At the DFT (r2SCAN) level, an O atom (bonded to 2 In, 1 Ga and 1 Zn; 3.12 Å from the defect) at an O vacancy holding one H (charge +1; as H on metal; the missing O was bonded to 2 In and 1 Ga; nearest metals Ga at 1.9 Å, In at 2.0 Å, In at 2.4 Å, Ga at 3.3 Å and Zn at 3.4 Å) in amorphous InGaZnO4 (cooled at 3 K/ps) (remark: such values missed their lab check; a learned potential made the glass) shows a quadrupole coupling C_Q of ¹⁷O of 2.14 MHz and a field-gradient asymmetry η of 0.13.